Q: What does r2SCAN+rVV10 give for Sn$_{3}$TeSe$_{3}$ (#11)?
A: The resistivity–mean free path product along the worst axis is 53.1 ×10⁻¹⁶ Ω m².

Q: What does r2SCAN+rVV10 give for Tl4YNp3Se8 (R-3m)?
A: The magnetization is 0.29 T.

Task: estimate the r2SCAN+rVV10 shifted to the HSE06 gap result for TmLiFr$_{2}$At$_{6}$ (#225) (remark: 4f levels left out).
Answer: static index of refraction (electronic only) 2.13, ε$_{inf}$ 4.53, refractive index n (λ = 589 nm) 2.24, Abbe number (ν$_{d}$) 13, energy at which direct absorption first reaches 1 per micrometre 3.59 eV and calculated absorption edge offset above E$_{g}$ 0.16 eV

Q: What does DFT (r2SCAN) give for GaRh$_{2}$Sr (#166)?
A: The G is 42.6 GPa, the modulus of elasticity is 113 GPa, the transverse contraction ratio is 0.33, the density ρ is 8.21 g/cm³, the bulk modulus under hydrostatic loading is 111 GPa and the elastic anisotropy (universal index) is 0.50.

Task: estimate the DFT (r2SCAN) result for GaMn$_{7}$N$_{2}$ (#123).
Answer: principal component of the electric field gradient at the gallium site 0.48 ×10²¹ V/m², EFG asymmetry parameter η at the Ga site 0.00, Ga quadrupolar coupling magnitude 1.99 MHz, highest Ga NQR frequency 0.997 MHz, principal component of the electric field gradient at the nitrogen site -0.51 ×10²¹ V/m² and EFG asymmetry parameter η at the N site 0.00

Q: What does DFT (r2SCAN) give for IrNiZrHf (#216)?
A: The nearest-neighbour bond length d(Hf–Ir) is 2.80 Å, the nearest-neighbour bond length d(Hf–Ni) is 2.80 Å and the nearest-neighbour bond length d(Zr–Ni) is 2.80 Å.

Task: estimate the r2SCAN+U result for cobalt dioxide (#60).
Answer: imaginary dielectric function ε$_{2}$ (interband only) at 0.5 eV 8.8, imaginary dielectric function ε$_{2}$ (interband only) at 0.75 eV 9.6, imaginary dielectric function ε$_{2}$ (interband only) at 1 eV 14, imaginary dielectric function ε$_{2}$ (interband only) at 1.25 eV 18, imaginary dielectric function ε$_{2}$ (interband only) at 1.5 eV 12 and imaginary dielectric function ε$_{2}$ (interband only) at 2 eV 4.3

Q: What does r2SCAN + spin-orbit coupling give for KCdO$_{3}$C$_{3}$N$_{3}$ (#62)?
A: The spin-splitting energy ΔE (VB) is 0.00 meV, the valence-band spin-splitting strength α$_{v}$ is 0.00 eV Å, the conduction-band spin splitting Δ$_{c}$ is 0.00 meV and the CB spin-splitting coefficient α is 0.00 eV Å.